* SiC (space group F-43m), Sn substituting for Si at the (110) antiphase boundary, after a lateral shift from the ideal structure, charge state 0: PBEsol on r2SCAN geometries (remark: not checked against measurements; the reference site may not be converged) segregation energy at the site closest to the fault plane (negative = bound) -0.091 eV, ΔE_seg (most favorable site near the fault, negative = segregation favored) -0.199 eV